{"formula": "a-Al2O3 with a surface OH coverage of 7.2 per nm²", "case": "reaction O-H* + WCl5 → O-WCl4* + HCl, 1.11 nm² cell, gas at 10 Pa", "xc": "transition-state theory on optB88-vdW//r2SCAN+rVV10", "remark": "r2SCAN+rVV10 missed its lab check on sticking probabilities; a lower path may exist; one patch of a glass that a learned potential made; the slab has a lower form; with estimated vibrations", "log10 of the reverse rate constant in s⁻¹ at 250 °C": 5.7, "base-10 logarithm of the reactive sticking coefficient, 250 °C": 0.0}
{"formula": "native oxide of Co metal (wurtzite CoO(0001) model, 5.7 bridging OH groups per nm²)", "case": "reaction O-H* + Hf(OiPr)4 → O-Hf(OiPr)3* + iPrOH (Hf(OiPr)4 = tetraisopropoxohafnium), 1.40 nm² cell, gas at 10 Pa", "xc": "transition-state theory on optB88-vdW//r2SCAN+rVV10", "remark": "r2SCAN+rVV10 missed its lab check on sticking probabilities; this method nearly closes the oxide's gap", "log10 of the reverse rate constant in s⁻¹ at 250 °C": 12.1, "base-10 logarithm of the reactive sticking coefficient, 250 °C": 0.0}
{"formula": "amorphous Si3N4, surface groups: 4.3 NH2/nm² + 4.3 NH/nm²", "case": "reaction N-H* + MoCl5 → N-MoCl4* + HCl at a full inhibitor layer of acetic acid (bound by AcOH + NH2* → C2H3O2* + NH3; 4.3 per nm²), less one molecule per cell,, 1.16 nm² cell, gas at 10 Pa", "xc": "transition-state theory on HSE06-D3(BJ)//r2SCAN+rVV10", "remark": "not checked against measurements; a higher saddle may lie on the way; from a constrained structure, not a true saddle; its edge-sharing tetrahedra may be unusually reactive; one patch of a glass that a learned potential made; the by-product is still bonded; the slab has a lower form; with estimated vibrations", "log10 of the reverse rate constant in s⁻¹ at 400 °C": 9.5}
{"formula": "a-HfO2 with a surface OH coverage of 6.7 per nm²", "case": "reaction O-H* + HfI4 → O-HfI3* + HI at a full inhibitor layer of bis(dimethylamino)dimethylsilane (bound by SiMe2(NMe2)2 + H* → SiC4H12N* + C2H7N; 1.7 per nm²), 1.19 nm² cell, gas at 10 Pa", "xc": "transition-state theory on ωB97M-V//r2SCAN+rVV10", "remark": "not checked against measurements; an unconfirmed saddle; one patch of a glass that a learned potential made; other bonds change too; with estimated vibrations", "log10 of the reverse rate constant in s⁻¹ at 250 °C": -5.6, "base-10 logarithm of the reactive sticking coefficient, 250 °C": 0.0}
{"formula": "clean Ru(0001)", "case": "reaction MoCl5 → MoCl4* + Cl* at a full inhibitor layer of trimethoxy(propyl)silane (bound by Si(nPr)(OMe)3 → SiC6H15O3* + ½ H2; 1.9 per nm²), 1.57 nm² cell, gas at 10 Pa", "xc": "transition-state theory on optB88-vdW//r2SCAN+rVV10", "remark": "not checked against measurements; an unconfirmed saddle; the inhibitors move aside, over an unknown barrier; with estimated vibrations", "log10 of the reverse rate constant in s⁻¹ at 400 °C": 12.5}
{"formula": "clean Cu(111)", "case": "reaction HfCl4 → HfCl3* + Cl* at a full inhibitor layer of acetylacetone (enol) (bound by Hacac → C5H7O2* + ½ H2; 2.7 per nm²), less one molecule per cell,, 1.48 nm² cell, gas at 10 Pa", "xc": "transition-state theory on r2SCAN+rVV10", "remark": "not checked against measurements; with estimated vibrations", "log10 of the reverse rate constant in s⁻¹ at 250 °C": 11.0}
{"formula": "bare C54-TiSi2(001)", "case": "reaction MoO2Cl2 → MoOCl2* + O* at a full inhibitor layer of pyridine (bound by pyridine → C5H4N* + H*; 3.8 per nm²), 1.57 nm² cell, gas at 10 Pa", "xc": "transition-state theory on rev-vdW-DF2//r2SCAN+rVV10", "remark": "not checked against measurements; a lower path may exist; from a constrained structure, not a true saddle; the rate leaves out the wait in a deeper state, so may be far too fast; the slab has a lower form; the top may be a constrained point on the way into the layer; with estimated vibrations", "log10 of the reverse rate constant in s⁻¹ at 400 °C": 5.3}
{"formula": "disordered RuO2 layer on Ru(0001), with 3.8 OH per nm² (a model of ruthenium's native oxide)", "case": "reaction O-H* + MoOCl4 → O-MoOCl3* + HCl, 1.57 nm² cell, gas at 10 Pa", "xc": "transition-state theory on rev-vdW-DF2//r2SCAN+rVV10", "remark": "this method missed its lab check on sticking probabilities; its electronic state is in doubt; one patch of a glass that a learned potential made; other bonds change too; with estimated vibrations", "log10 of the reverse rate constant in s⁻¹ at 250 °C": 8.4, "base-10 logarithm of the reactive sticking coefficient, 250 °C": 0.0}